Relaxed structures from a DFT study of these cases:
- an N vacancy with added O near the interface of SiO2 on Si3N4 (model 2)
- an N vacancy near the interface of SiO2 on Si3N4 (model 2)

They can include metastable forms and reference structures, such as a clean host or a free molecule. Learned potentials proposed many of the starting structures, and made any amorphous part.

A periodic cell (H17N80O73Si94, net moment 1 μB), relaxed in r2SCAN:
264
Lattice="11.3 0 0 0 11.3 0 -0.2279 0.9257 25.4412" pbc="T T T"
Si 1.516 0.644 0.142
O 9.865 2.13 0.101
O 3.108 3.375 0.115
O 10.485 9.243 0.125
H 6.319 5.017 0.367
H 2.424 9.15 0.691
N 7.244 5.171 0.755
O 10.685 6.541 0.814
Si 8.714 1.279 0.901
N 2.101 5.813 0.865
H 7.625 9.004 0.929
O 2.907 0.925 0.978
N 0.326 0.143 1.245
H 2.614 6.638 1.162
N 6.974 8.291 1.217
Si 0.224 9.69 1.302
N 7.346 2.342 1.355
Si 3.094 2.47 1.469
N 1.828 9.087 1.509
N 9.595 4.226 1.557
Si 7.314 6.625 1.652
Si 7.891 3.948 1.794
H 5.665 0.432 1.917
N 1.577 3.005 2.22
Si 1.735 4.82 2.219
Si 10.194 5.745 2.166
Si 6.011 1.782 2.402
N 9.217 0.835 2.512
N 4.49 2.733 2.483
N 5.855 6.661 2.514
Si 5.87 8.349 2.539
N 8.738 6.515 2.743
Si 10.807 0.187 2.776
N 10.802 9.762 2.843
N 4.31 8.903 2.932
N 0.37 5.562 3.045
Si 2.674 9.314 3.015
H 5.356 6.017 3.095
H 10.121 9.13 3.234
H 2.712 0.382 3.266
N 7.501 4.261 3.493
N 2.765 4.895 3.589
N 2.825 10.86 3.832
Si 1.11 2.451 3.891
Si 3.8 3.528 3.936
Si 8.458 1.23 4.011
N 6.793 1.742 3.978
N 0.279 0.941 4.116
N 6.469 8.936 4.103
Si 8.174 5.682 4.167
N 1.954 8.298 4.206
H 0.993 8.601 4.352
Si 1.218 5.091 4.497
N 2.671 2.412 4.598
Si 4.809 8.805 4.609
Si 6.722 3.342 4.73
N 0.352 3.641 4.905
N 9.184 2.448 5.06
N 5.061 3.771 5.069
N 9.574 5.473 5.206
N 7.02 6.43 5.217
N 4.248 7.222 5.209
N 8.845 11.265 5.201
Si 7.319 8.136 5.335
Si 2.587 7.439 5.525
N 9.003 8.246 5.529
Si 3.352 11.148 5.467
Si 10.08 3.848 5.614
Si 0.426 0.275 5.787
N 1.744 5.935 5.821
N 4.262 9.792 5.87
Si 9.461 9.847 5.97
N 11.205 9.914 5.959
N 4.285 1.118 6.219
Si 2.849 2.04 6.249
Si 5.542 6.714 6.155
Si 9.208 1.271 6.301
N 7.36 3.804 6.285
N 1.978 0.512 6.355
Si 9.572 6.796 6.39
N 6.262 8.235 6.718
Si 4.873 3.87 6.827
N 10.77 1.169 6.922
N 2.065 8.049 7.091
N 3.198 3.494 7.157
N 11.007 7.241 7.192
Si 0.525 8.838 7.195
Si 5.338 9.584 7.239
N 5.47 5.47 7.315
Si 1.256 6.48 7.344
N 10.173 3.824 7.42
Si 7.215 5.182 7.378
N 8.806 10.027 7.546
N 6.154 11.066 7.516
Si 5.046 1.073 7.733
N 8.213 1.441 7.667
N 8.584 6.188 7.661
N 5.635 2.659 7.841
Si 7.307 2.855 7.757
Si 10.841 2.386 8.124
H 9.066 9.315 8.218
Si 7.712 11.16 8.16
N 1.132 2.679 8.614
Si 2.374 3.822 8.607
Si 9.287 4.85 8.581
H 11.088 10.515 8.602
N 1.821 5.498 8.678
N 4.636 9.363 8.748
N 0.147 9.572 8.673
N 7.722 4.149 8.77
H 4.155 8.476 8.948
N 4.293 0.802 9.3
H 7.743 10.97 9.584
N 10.376 1.903 9.819
N 10.12 5.263 10.017
Si 4.524 10.523 9.973
N 3.224 3.438 10.136
Si 2.2 6.422 10.075
N 3.696 7.28 10.073
Si 0.737 2.179 10.212
Si 0.029 8.867 10.222
H 4.575 6.837 10.307
N 1.364 7.857 10.433
Si 3.581 1.779 10.514
N 9.767 8.132 10.633
H 7.122 8.485 10.592
N 1.951 1.149 10.746
N 3.099 10.086 10.948
Si 9.636 6.516 11.071
Si 2.903 8.416 11.124
N 7.836 1.564 11.208
N 5.783 10.702 11.175
Si 9.486 1.982 11.342
H 7.223 2.362 11.332
N 0.717 3.508 11.266
N 0.254 10.172 11.289
Si 8.304 8.716 11.417
Si 2.301 3.981 11.523
Si 10.707 4.509 11.515
N 2.236 5.628 11.598
O 8.057 6.27 11.588
N 8.674 10.371 11.579
Si 1.741 10.991 11.564
Si 7.312 11.353 11.774
N 4.412 1.607 12.108
N 9.51 3.497 12.156
Si 10.228 10.649 12.236
O 4.626 5.352 12.403
N 10.711 6.033 12.365
N 10.39 1.014 12.484
Si 5.108 11.367 12.601
N 3.257 7.876 12.706
Si 3.261 6.193 12.841
O 7.022 3.909 12.911
O 2.694 3.385 12.965
N 8.113 8.205 13.105
Si 7.786 6.53 13.23
N 1.602 11.418 13.269
Si 5.724 4.74 13.417
H 3.605 8.511 13.408
N 6.63 11.428 13.407
Si 3.941 2.537 13.51
Si 8.556 3.859 13.516
O 4.07 10.508 13.484
O 10.267 9.872 13.646
Si 0.312 1.25 13.702
O 6.356 6.161 13.934
N 8.845 5.45 14.109
Si 10.379 6.234 14.084
O 4.951 3.582 14.256
Si 9.111 8.952 14.289
Si 2.918 11.3 14.321
O 2.883 5.774 14.358
O 3.514 1.485 14.654
O 8.745 2.761 14.705
O 10.013 7.681 14.793
O 0.306 5.66 14.963
Si 6.92 11.005 15.049
O -0.07 0.705 15.19
O 8.186 9.943 15.217
Si 1.815 5.544 15.549
O 5.614 10.29 15.712
O 2.88 10.535 15.737
O 7.131 1.08 15.912
O 1.926 4.044 16.144
Si 8.278 2.196 16.168
Si 4.247 10.123 16.551
O 2.16 6.64 16.69
Si 10.951 0.824 16.77
O 9.425 1.344 16.941
O 4.032 8.571 16.912
O 7.82 3.508 17.037
O 3.068 2.009 17.337
O 0.503 2.062 17.347
Si 1.804 3.002 17.372
O 9.002 5.954 17.407
O 10.662 8.071 17.538
O 0.044 10.695 17.477
Si 2.945 7.651 17.683
Si 7.888 4.868 17.938
O 4.331 11.038 17.878
O 6.396 5.541 18.054
Si 0.237 9.261 18.242
Si 10.099 6.753 18.312
O 1.79 8.668 18.32
Si 3.77 1.118 18.474
O 0.086 5.848 18.743
O 3.933 6.756 18.658
O 1.765 3.819 18.76
O 4.971 2.027 19.06
Si 5.251 5.924 19.17
O 8.462 4.534 19.412
O 2.717 0.8 19.684
Si 0.829 4.746 19.686
O 9.398 7.278 19.687
O 10.854 9.455 19.728
O 4.689 4.543 19.813
O 8.765 2.09 20.108
Si 4.952 3.045 20.32
O 10.915 3.84 20.313
Si 9.31 3.62 20.432
O 6.018 6.714 20.374
Si 9.866 8.506 20.633
O 1.886 5.402 20.731
O 6.431 11.734 20.793
Si 7.475 1.665 20.998
O 6.424 2.93 21.006
Si 2.936 1.136 21.26
O 3.731 2.577 21.314
O 8.52 9.175 21.253
O 8.893 3.994 21.942
O 10.766 7.955 21.864
O 3.969 11.333 21.877
Si 2.654 6.013 22.045
Si 5.909 6.485 21.985
O 1.518 1.1 22.052
O 2.09 7.525 22.139
Si 5.558 11.306 22.133
O 4.279 6.236 22.188
O 8.164 1.3 22.43
O 6.093 9.838 22.415
Si 7.517 9.092 22.546
O 6.622 5.179 22.588
O 1.123 9.914 22.551
O 6.879 7.6 22.712
Si 0.817 8.342 22.664
Si 0.793 11.385 23.116
Si 7.915 4.417 23.164
O 2.136 5.032 23.225
O 10.481 11.521 23.376
O 5.871 0.928 23.456
Si 7.337 1.559 23.804
O 8.383 9.799 23.756
O 7.247 3.156 23.948
O 8.886 5.178 24.212
O 0.61 7.984 24.213
Si 9.352 10.941 24.446
O 1.036 2.819 24.556
Si 1.561 4.366 24.573
O 1.508 11.601 24.568
N 0.154 5.258 25.062
N 8.248 12.19 25.124
Si 9.866 4.661 25.423
Si 0.438 6.938 25.402

A periodic cell (H17N80O73Si94, charge +1), relaxed in HSE06:
264
Lattice="11.3 0 0 0 11.3 0 -0.2279 0.9257 25.4412" pbc="T T T"
Si 1.518 0.653 0.141
O 9.861 2.131 0.107
O 3.107 3.382 0.13
O 10.489 9.26 0.116
H 6.307 5.011 0.376
H 2.432 9.158 0.679
N 7.231 5.162 0.761
O 10.678 6.538 0.834
Si 8.712 1.28 0.899
N 2.093 5.805 0.872
H 7.611 8.981 0.917
O 2.913 0.923 0.97
N 0.334 0.148 1.245
H 2.629 6.615 1.161
N 6.975 8.27 1.233
Si 0.234 9.698 1.288
N 7.344 2.335 1.358
Si 3.096 2.461 1.468
N 1.836 9.091 1.495
N 9.582 4.218 1.563
Si 7.311 6.608 1.663
Si 7.882 3.941 1.794
H 5.662 0.424 1.909
N 1.576 2.984 2.22
Si 1.725 4.795 2.209
Si 10.187 5.728 2.173
Si 6.011 1.771 2.395
N 9.215 0.826 2.507
N 4.491 2.717 2.483
N 5.866 6.646 2.542
Si 5.873 8.332 2.548
Si 10.804 0.179 2.766
N 8.731 6.495 2.755
N 10.807 9.758 2.828
N 4.316 8.896 2.93
N 0.363 5.527 3.045
Si 2.677 9.302 3.001
H 5.339 5.996 3.088
H 2.739 0.36 3.249
H 10.116 9.126 3.196
N 7.486 4.245 3.492
N 2.756 4.867 3.581
N 2.814 10.841 3.825
Si 1.107 2.434 3.884
Si 3.792 3.504 3.926
Si 8.456 1.221 4
N 6.791 1.726 3.972
N 0.267 0.932 4.114
N 6.461 8.91 4.118
Si 8.161 5.659 4.168
N 1.955 8.278 4.185
H 0.991 8.576 4.316
Si 1.216 5.059 4.486
N 2.666 2.387 4.589
Si 4.799 8.788 4.605
Si 6.707 3.32 4.717
N 0.351 3.616 4.912
N 9.179 2.433 5.058
N 5.049 3.744 5.065
N 9.565 5.446 5.204
N 4.244 7.205 5.197
N 8.839 11.258 5.194
N 7.023 6.401 5.254
Si 7.306 8.113 5.348
Si 2.583 7.411 5.496
N 8.989 8.23 5.538
Si 3.334 11.129 5.454
Si 10.076 3.825 5.609
Si 0.414 0.262 5.77
N 1.749 5.908 5.803
N 4.245 9.774 5.864
N 11.191 9.897 5.93
Si 9.448 9.836 5.956
N 4.27 1.096 6.21
Si 2.838 2.019 6.235
Si 5.523 6.697 6.155
N 1.965 0.496 6.345
Si 9.203 1.258 6.293
N 7.345 3.784 6.27
Si 9.561 6.771 6.375
N 6.241 8.215 6.725
Si 4.864 3.848 6.816
N 10.759 1.141 6.931
N 2.057 8.021 7.063
Si 0.515 8.798 7.132
N 3.186 3.462 7.158
N 11.005 7.207 7.162
Si 5.316 9.57 7.225
Si 7.207 5.175 7.334
N 5.456 5.447 7.305
Si 1.255 6.453 7.317
N 10.163 3.793 7.426
N 8.788 10.026 7.533
N 6.125 11.051 7.528
Si 5.023 1.062 7.72
N 8.203 1.434 7.656
Si 7.293 2.845 7.739
N 8.583 6.166 7.655
N 5.623 2.64 7.835
Si 10.827 2.357 8.127
Si 7.693 11.16 8.134
H 9.021 9.294 8.19
H 11.094 10.473 8.542
N 1.118 2.644 8.635
Si 2.358 3.793 8.597
Si 9.264 4.824 8.563
N 0.134 9.525 8.609
N 7.7 4.14 8.748
N 1.808 5.472 8.665
N 4.601 9.355 8.732
H 4.11 8.476 8.921
N 4.244 0.796 9.287
H 7.714 10.997 9.563
N 10.37 1.889 9.855
Si 4.487 10.521 9.939
N 10.083 5.233 10.021
N 3.687 7.265 10.047
N 3.203 3.417 10.133
Si 2.205 6.395 10.051
Si 0.028 8.811 10.134
Si 0.732 2.173 10.236
H 4.574 6.83 10.256
N 1.355 7.825 10.421
Si 3.562 1.767 10.514
N 9.753 8.122 10.599
H 7.042 8.425 10.574
N 1.936 1.144 10.818
N 3.075 10.061 10.932
Si 9.647 6.508 11.05
Si 2.897 8.386 11.103
N 5.744 10.713 11.145
N 7.845 1.573 11.235
N 0.225 10.158 11.166
N 0.713 3.513 11.269
Si 9.488 2.013 11.369
H 7.227 2.367 11.359
Si 8.249 8.63 11.366
Si 2.297 3.978 11.514
Si 10.71 4.508 11.507
N 8.579 10.313 11.476
Si 1.725 10.947 11.538
N 2.258 5.623 11.586
O 8.064 6.353 11.605
Si 7.263 11.358 11.723
Si 10.129 10.654 11.917
N 4.403 1.611 12.1
N 9.537 3.503 12.212
N 10.73 6.045 12.33
O 4.657 5.364 12.417
N 10.372 0.947 12.456
Si 5.085 11.372 12.579
N 3.257 7.868 12.687
Si 3.278 6.186 12.833
O 2.682 3.399 12.961
O 7.072 3.956 12.972
N 8.146 8.258 13.1
Si 7.81 6.572 13.261
N 1.532 11.177 13.307
Si 5.743 4.755 13.439
H 3.614 8.511 13.373
N 6.618 11.415 13.369
Si 3.921 2.543 13.492
O 4.055 10.516 13.464
Si 8.603 3.915 13.572
O 10.306 10.103 13.569
Si -0.042 11.609 13.776
O 6.382 6.187 13.947
Si 10.441 6.305 14.038
N 8.902 5.533 14.123
O 4.961 3.563 14.229
Si 9.146 9.038 14.239
Si 2.902 11.27 14.321
O 2.91 5.775 14.354
O 3.42 1.484 14.597
O 10.148 7.828 14.656
O 8.803 2.838 14.768
O 0.347 5.75 14.94
Si 6.93 11.054 15.017
O 8.262 10.042 15.16
O -0.099 0.742 15.272
Si 1.843 5.589 15.554
O 5.655 10.314 15.702
O 2.913 10.534 15.741
O 7.157 1.131 15.858
Si 8.281 2.249 16.202
O 1.891 4.093 16.162
Si 4.29 10.154 16.562
O 2.207 6.692 16.674
Si 10.925 0.853 16.88
O 9.403 1.371 16.993
O 4.072 8.615 16.953
O 7.802 3.544 17.064
O 3.055 2.052 17.336
O 0.497 2.096 17.364
Si 1.797 3.047 17.392
O 9.001 5.981 17.421
O 0.029 10.712 17.521
O 10.665 8.088 17.551
Si 2.972 7.688 17.699
O 4.37 11.111 17.847
Si 7.885 4.906 17.97
O 6.399 5.579 18.083
Si 10.098 6.771 18.335
O 1.798 8.693 18.318
Si 0.241 9.263 18.278
Si 3.779 1.167 18.47
O 3.941 6.785 18.67
O 1.749 3.85 18.778
O 0.084 5.872 18.765
O 4.972 2.081 19.047
Si 5.251 5.954 19.201
O 8.478 4.562 19.425
O 2.735 0.815 19.672
Si 0.822 4.774 19.718
O 9.394 7.301 19.697
O 4.685 4.571 19.826
O 10.859 9.458 19.752
O 8.76 2.12 20.116
Si 4.949 3.072 20.327
O 10.91 3.864 20.334
O 6.004 6.741 20.406
Si 9.307 3.642 20.454
Si 9.866 8.513 20.66
O 1.881 5.42 20.757
O 6.427 11.767 20.79
Si 7.469 1.693 21.007
O 6.42 2.956 21.007
Si 2.941 1.141 21.255
O 3.729 2.584 21.307
O 8.522 9.176 21.273
O 10.772 7.953 21.874
O 3.976 11.346 21.868
O 1.522 1.091 22.037
O 8.881 4.014 21.955
Si 5.899 6.507 22.018
Si 2.651 6.027 22.075
Si 5.563 11.325 22.129
O 4.273 6.248 22.216
O 2.09 7.537 22.163
O 8.158 1.323 22.432
O 6.1 9.86 22.4
O 6.622 5.203 22.61
Si 7.513 9.107 22.56
O 1.111 9.916 22.569
O 6.862 7.625 22.74
Si 0.813 8.346 22.686
Si 0.789 11.393 23.114
Si 7.907 4.431 23.181
O 2.129 5.045 23.247
O 10.479 11.534 23.37
O 5.871 0.941 23.453
Si 7.332 1.573 23.807
O 8.378 9.818 23.762
O 7.239 3.168 23.956
O 8.886 5.181 24.223
O 0.595 7.976 24.227
Si 9.353 10.957 24.442
O 1.04 2.831 24.565
Si 1.559 4.376 24.594
O 1.502 11.616 24.563
N 0.149 5.257 25.088
N 8.246 12.199 25.12
Si 9.861 4.66 25.432
Si 0.428 6.938 25.42

A periodic cell (H17N80O73Si94, charge +1), relaxed in HSE06:
264
Lattice="11.3 0 0 0 11.3 0 -0.2279 0.9257 25.4412" pbc="T T T"
Si 1.526 0.662 0.115
O 9.868 2.152 0.093
O 3.11 3.398 0.117
O 10.489 9.263 0.106
H 6.319 5.037 0.296
N 7.221 5.198 0.724
H 2.442 9.176 0.682
O 10.693 6.559 0.817
Si 8.706 1.3 0.861
N 2.103 5.824 0.862
H 7.564 9.03 0.862
O 2.91 0.938 0.965
H 2.644 6.631 1.143
N 0.333 0.159 1.21
N 6.95 8.314 1.209
N 7.341 2.364 1.332
Si 0.238 9.709 1.267
Si 3.096 2.479 1.451
N 9.576 4.244 1.546
N 1.841 9.108 1.494
Si 7.298 6.649 1.613
Si 7.871 3.975 1.758
H 5.657 0.454 1.879
Si 10.183 5.756 2.149
N 1.58 3.009 2.205
Si 1.726 4.818 2.192
Si 6.008 1.801 2.365
N 9.208 0.841 2.468
N 4.487 2.743 2.47
N 5.882 6.68 2.54
Si 5.872 8.365 2.543
Si 10.797 0.198 2.717
N 8.718 6.535 2.701
N 10.808 9.778 2.81
N 4.315 8.918 2.937
N 0.36 5.542 3.034
H 5.331 6.018 3.045
Si 2.674 9.309 3.003
H 10.092 9.16 3.154
H 2.738 0.365 3.272
N 7.458 4.286 3.455
N 2.759 4.892 3.565
N 2.811 10.844 3.846
N 6.785 1.755 3.944
Si 1.115 2.458 3.852
Si 3.794 3.531 3.912
Si 8.446 1.241 3.951
N 0.288 0.948 4.053
Si 8.121 5.718 4.108
N 6.464 8.944 4.113
N 1.952 8.276 4.179
H 0.981 8.553 4.298
Si 1.229 5.088 4.471
N 2.664 2.419 4.582
Si 4.806 8.811 4.612
Si 6.7 3.352 4.689
N 0.347 3.638 4.896
N 9.18 2.47 4.982
N 5.039 3.761 5.065
N 9.545 5.516 5.12
N 7.021 6.434 5.242
N 4.249 7.225 5.193
N 8.857 11.291 5.154
Si 7.308 8.147 5.343
Si 10.025 3.903 5.477
Si 2.589 7.423 5.496
N 8.99 8.274 5.519
Si 3.361 11.132 5.467
Si 0.46 0.241 5.67
N 1.767 5.909 5.805
N 4.264 9.784 5.888
Si 9.457 9.875 5.942
N 11.204 9.913 5.915
N 4.291 1.108 6.213
Si 9.21 1.303 6.231
Si 2.867 2.027 6.215
N 7.378 3.815 6.224
Si 5.526 6.725 6.153
N 1.977 0.511 6.325
Si 9.567 6.812 6.336
N 6.254 8.236 6.723
N 10.814 1.205 6.788
Si 4.851 3.869 6.821
N 11.016 7.222 7.127
N 2.065 8.032 7.059
Si 0.521 8.81 7.132
N 3.164 3.448 7.191
N 10.218 3.925 7.308
Si 7.229 5.204 7.289
N 5.47 5.461 7.288
Si 1.264 6.465 7.316
Si 5.349 9.593 7.25
N 8.825 10.094 7.522
N 6.156 11.082 7.522
N 8.235 1.483 7.593
Si 11.124 2.575 7.641
N 8.598 6.202 7.614
Si 5.044 1.084 7.734
Si 7.316 2.879 7.697
N 5.645 2.67 7.811
Si 7.726 11.226 8.127
H 9.163 9.433 8.21
Si 9.281 4.892 8.561
N 0.123 9.522 8.608
H -0.024 10.519 8.564
N 1.058 2.659 8.698
Si 2.367 3.813 8.653
N 7.742 4.167 8.694
N 1.806 5.486 8.674
N 4.675 9.373 8.77
H 4.203 8.485 8.977
N 4.28 0.822 9.299
H 7.756 11.168 9.563
N 10.066 5.263 10.037
Si 4.562 10.549 9.978
N 3.196 3.431 10.148
Si 2.206 6.416 10.072
N 3.714 7.249 10.071
Si 0.061 8.846 10.177
N 10.346 1.418 10.329
Si 0.633 2.07 10.293
H 4.585 6.795 10.308
N 1.4 7.869 10.427
Si 3.582 1.782 10.542
N 9.803 8.15 10.584
H 7.189 8.545 10.65
N 1.96 1.158 10.823
N 3.147 10.076 10.946
Si 9.616 6.556 11.076
Si 2.944 8.405 11.115
N 0.644 3.508 11.203
N 0.284 10.231 11.151
N 5.816 10.771 11.168
Si 10.259 11.228 11.329
Si 8.411 8.815 11.406
N 8.729 10.481 11.425
N 7.838 1.687 11.456
Si 2.232 3.96 11.512
Si 10.703 4.567 11.547
H 7.189 2.439 11.647
N 2.2 5.611 11.587
O 8.052 6.353 11.617
Si 1.796 10.954 11.586
Si 9.468 2.065 11.782
Si 7.338 11.402 11.801
N 4.426 1.633 12.12
N 9.565 3.618 12.363
O 4.607 5.375 12.393
N 10.706 6.096 12.362
Si 5.133 11.392 12.615
N 10.33 0.933 12.742
N 3.247 7.865 12.698
Si 3.23 6.183 12.834
O 2.63 3.371 12.946
O 7.039 4.002 13.008
N 8.263 8.328 13.094
Si 7.801 6.669 13.246
N 1.573 11.125 13.311
Si 5.709 4.821 13.43
H 3.58 8.492 13.412
N 6.655 11.383 13.421
Si 3.903 2.568 13.503
O 4.094 10.539 13.485
Si 8.543 4.009 13.668
O 6.34 6.28 13.879
O 10.479 9.974 13.915
Si -0.05 11.388 13.87
Si 10.402 6.313 14.095
O 4.912 3.631 14.224
N 8.833 5.608 14.169
O 2.864 5.761 14.349
Si 9.236 9.052 14.329
Si 2.915 11.277 14.334
O 3.431 1.499 14.606
O 8.739 2.887 14.811
O 10.092 7.749 14.811
O 0.313 5.684 14.948
Si 6.953 11.014 15.074
O 8.238 9.986 15.233
O 0.132 0.731 15.319
Si 1.811 5.56 15.562
O 5.656 10.296 15.74
O 2.93 10.54 15.756
O 7.161 1.106 15.907
Si 8.293 2.218 16.232
O 1.888 4.068 16.174
Si 4.289 10.138 16.58
O 2.188 6.67 16.674
Si 10.998 0.834 16.871
O 9.459 1.329 16.927
O 4.059 8.595 16.954
O 7.828 3.49 17.142
O 3.063 2.036 17.338
Si 1.803 3.03 17.41
O 9.013 5.951 17.444
O 0.498 2.092 17.459
O 10.668 8.078 17.581
O 0.059 10.701 17.568
Si 2.964 7.662 17.696
O 4.366 11.082 17.88
Si 7.902 4.878 18
O 6.414 5.552 18.094
Si 10.105 6.756 18.348
O 1.804 8.66 18.343
Si 0.253 9.25 18.298
Si 3.783 1.152 18.472
O 3.943 6.754 18.658
O 1.795 3.857 18.788
O 0.094 5.857 18.774
O 4.975 2.07 19.053
Si 5.259 5.942 19.194
O 8.489 4.565 19.468
O 2.734 0.82 19.678
Si 0.844 4.764 19.716
O 9.403 7.278 19.718
O 4.702 4.567 19.847
O 10.877 9.437 19.781
O 8.78 2.107 20.113
Si 4.961 3.064 20.329
O 10.938 3.847 20.34
O 6.003 6.75 20.396
Si 9.336 3.626 20.46
Si 9.874 8.495 20.669
O 1.894 5.425 20.758
O 6.438 11.752 20.781
Si 7.483 1.678 20.99
O 6.436 2.94 21.005
Si 2.95 1.144 21.253
O 3.747 2.58 21.32
O 8.53 9.168 21.278
O 10.77 7.942 21.899
O 3.978 11.34 21.865
O 1.529 1.105 22.039
O 8.919 3.984 21.971
Si 5.91 6.507 22.003
Si 2.666 6.04 22.063
O 2.106 7.552 22.149
Si 5.566 11.32 22.117
O 4.287 6.252 22.223
O 8.164 1.309 22.422
O 6.103 9.857 22.406
O 6.643 5.2 22.579
Si 7.516 9.103 22.556
O 1.114 9.925 22.551
O 6.865 7.621 22.744
Si 0.825 8.353 22.672
Si 0.795 11.399 23.098
Si 7.921 4.427 23.162
O 2.135 5.07 23.243
O 5.872 0.943 23.441
O 10.487 11.543 23.367
Si 7.332 1.574 23.785
O 8.378 9.82 23.763
O 7.248 3.169 23.947
O 8.882 5.196 24.213
O 0.63 8 24.223
Si 9.355 10.963 24.428
O 1.048 2.846 24.55
Si 1.563 4.392 24.576
O 1.514 11.62 24.551
N 0.156 5.274 25.082
N 8.247 12.209 25.106
Si 9.863 4.681 25.415
Si 0.442 6.955 25.402
